Computed values

crystal  method  remark  ΔE_seg (reference: most stable solute site in bulk Rh, negative = segregation favored) [eV]
diffusive transport of nitrogen along the Σ3[1-10](112) symmetric tilt GB in rhodium (fcc)  DFT-r2SCAN  this method missed its lab check  -0.78